DFT results

r2SCAN gives rhombohedral copper metagermanate (CuGeO3) [R-3] a net magnetization of 0.0 μB per atom.